Calculated properties

We ran r2SCAN+rVV10 on a sheet of WSnS4 (Pmmn) (2 layers) and found that its cleaving energy is 0.4 J/m².
We ran DFT-PBEsol on Mn at the Co position (MnCo) in CoIr7 (No. 225) (sublattice concentration 1/4) (remark: doubtful) and found that its energy of substitution is -1.3 eV.
When Ga at the Si position (GaSi) (site 2 of 3) in Fe6Si6Y (No. 191) (sublattice concentration 1/18) is calculated with DFT (r2SCAN), the energy of substitution is 0.1 eV.
When W at the Ta position (WTa) in Co3CuNbTa (No. 38) (sublattice concentration 1/6) is calculated with r2SCAN+SOC, the DOS near E_F (about ±0.4 eV) is 1.230 states/eV per atom.
We ran DFT-PBEsol on I at the Te position (ITe) (next to 3 Ge and 3 Te) in GST124 (No. 166) (sublattice concentration 1/16) and found that its unit-cell edge length a is 4.277 Å, its unit-cell edge length c is 38.78 Å, its average nearest-neighbor distance at the 6-coordinate dopant site is 3.251 Å and its ΔV/V (per-atom volumes) is 1.346 %.
When CdMg2SSe3Zn (No. 8) is calculated with DFT (r2SCAN), the S–neighbour distance averaged over the 4 closest atoms is 2.467 Å.
When P substituting for O (site 3 of 8) in NbTi3O8 (Cm) (1 in 24) is calculated with hybrid DFT (HSE06), the DOS near E_F (about ±0.4 eV) is 0.247 states/eV per atom.
We ran vdW-DF-cx on a (11-20)-oriented Al3Pt2 surface (No. 164) (slab thickness = 4.2 Å) (remark: doubtful) and found that its DOS near E_F (about ±0.2 eV) is 0.451 states/eV per atom.
We ran LAK on neutral antisite Sn on the Zn sublattice (SnZn) in Se2SnZn (No. 59) (supercell size: 32 atoms) and found that its theoretical maximum gap around the Fermi energy is 0.398 eV and its theoretical HOMO-LUMO gap is 0.398 eV.
We ran DFT-PBEsol on a (110)-oriented Al3Ni2Ta surface (No. 123) (slab thickness = 4.0 Å) and found that its surface energy is 2.0 J/m².
When Li at the Zn position (LiZn) in La2O6PtZn (No. 12) (sublattice concentration 1/4) is calculated with DFT-PBEsol, the energy of substitution is -0.5 eV.
We ran MACE-MPA-0 (machine-learned potential) on Ge at the In position (GeIn) in F6InPt (No. 12) (sublattice concentration 1/4) (remark: doubtful: it includes the strain energy of another functional's geometry) and found that its energy of substitution is 0.4 eV.